Simulation summary

WC predicts that Co4CuAg3 in No. 187 (remark: doubtful: it includes the strain energy of another functional's geometry) has an energy of mixing ΔE_mix (reference states: CoAg and CoCu, both in space group P-6m2) of 23.27 meV atom⁻¹.